Calculated properties

crystal  case  theory  remark  result
otherwise Cl-terminated Si(001)-(2×1)  reaction Ge2H6(g) → GeH3* + GeH3* (dissociative adsorption) at the two atoms of one dimer (bare Si and bare Si), 2.36 nm² cell  RPBE//r2SCAN+rVV10  not checked against measurements  adsorption energy before reaction (negative if bound) -0.07 eV; reaction energy (from the separated reactants to the product) -1.49 eV
hydroxylated α-cristobalite SiO2(101) with 4.9 single silanols per nm²  reaction O-WCl4* + SiH4 → O-WHCl3* + SiH3Cl (ligand swap with a co-reactant; following O-H* + WCl5 → O-WCl4* + HCl; the grafted W is bonded to one O and one OH of the surface), 1.63 nm² cell  HSE06-D3(BJ)//r2SCAN+rVV10 with a ωB97M-V cluster correction  not checked against measurements  adsorption energy before reaction (negative if bound) -0.35 eV; reaction energy (from the separated reactants to the separated products) 0.09 eV; reaction energy (from the separated reactants to the adsorbed products, before desorption) -0.31 eV; desorption energy of the gaseous product 0.40 eV
Cl-covered Si0.5Ge0.5(001)-2×1, coherently strained to Si (−2.0% in-plane strain)  reaction H2(g) + Cl* → H* + HCl(g) (exchange with a surface group; the two bonds swap partners) at a surface Si atom, 2.36 nm² cell  r2SCAN+rVV10  not checked against measurements; one random arrangement of the alloy  adsorption energy before reaction (negative if bound) -0.03 eV; reaction energy (from the separated reactants to the separated products) 0.77 eV; reaction energy (from the separated reactants to the adsorbed products, before desorption) 0.59 eV; desorption energy of the gaseous product 0.18 eV